Computed values

rVV10 predicts that PtGe3Se4Te4 [Cm] (remark: doubtful: the cell and its end members may not have kept one structure) has an E$_{mix}$ (ref. PtSeTe and GeSeTe, both P21/m) of 42.31 meV per atom.